Computed values

[a mean-field microkinetic model on rev-vdW-DF2 (worse than guessing on published processes)] thermal atomic layer deposition of rhodium on Rh(100) from cyclopentadienylbis(ethylene)rhodium(I) with O₃ as the co-reactant, doses: 10 Pa for 2 s then 100 Pa for 10 s, with 5 s purges (remark: this model missed its lab check; the precursor already loosens a ligand as it lands; the model has no sink for the precursor's carbon, so any that stays limits growth; saturation is unsure, as dense layers rebuild the surface; self-limited growth): net areal density of Rh atoms added per cycle at 200 °C = 2.0 atoms/nm², net areal density of Rh atoms added per cycle at 300 °C = 2.0 atoms/nm², net areal density of Rh atoms added per cycle at 400 °C = 2.2 atoms/nm²